Computed values

orthorhombic Ni3GeS5 [No. 63]; r2SCAN+rVV10; maximum atomic magnetic moment μ_max 0.77 μB; J_s 0.00 T; abs((N_↑ − N_↓)/(N_↑ + N_↓)) at E_F 0.00 %; FM stabilisation energy against the most favourable competing order -27 meV per magnetic atom
Sr12Pb4Po3Te13 [R-3m]; HSE06; calculated minimum direct band gap 1.10 eV